First-principles data

Formula & Symmetry & experiment & Theory & Bulk modulus [GPa] \\
\hline
TaWMo$_{2}$Si$_{8}$ & #47 & - & PBEsol & 215 \\
GaAl$_{4}$P$_{3}$As$_{2}$ & #44 & - & PBE & 75 \\
Li$_{2}$HgI$_{4}$ & #111 & - & PBE+D3(BJ) & 16 \\
Pd$_{4}$Au$_{3}$Ag$_{2}$In$_{3}$ & #44 & - & MACE-MPA-0 (machine-learned potential) & 109 \\
OsFeNi$_{2}$B$_{4}$ & #6 & - & PET-OMat-S (machine-learned potential) & 272 \\
In$_{4}$GaAsPSb$_{3}$ & #8 & - & PET-OMAD-S (machine-learned potential) & 49 \\
SnCSi$_{6}$ & #6 & - & MACE-MPA-0 (machine-learned potential) & 75 \\
Mo$_{2}$Co & #140 & - & PBEsol & 286 \\
Rb$_{2}$AgBiBr$_{6}$ & #123 & - & PET-OMAD-S (machine-learned potential) & 22 \\
S & Pm-3m & S (orthorhombic, Fddd): bulk modulus 7.7 GPa & PET-OMat-S (machine-learned potential) & 90 \\
ordered CdSe$_{0.1}$S$_{0.1}$Te$_{0.8}$ & Cm, no. 8 & - & Stillinger-Weber (force field) & 45 \\
In$_{3}$GaAlP$_{5}$ & #160 & - & PBEsol & 73 \\
Zn5CdSe3Te3 & P31m & - & PET-MAD-S 1.6 (machine-learned potential) & 50 \\
In$_{2}$Ga$_{3}$PAs$_{4}$ & #119 & - & PET-OMat-S (machine-learned potential) & 56 \\
GaAl$_{5}$Sb$_{5}$As & #25 & - & PET-MAD-S 1.6 (machine-learned potential) & 53 \\
PdNiGe$_{2}$ & #11 & - & PET-OMat-S (machine-learned potential) & 124 \\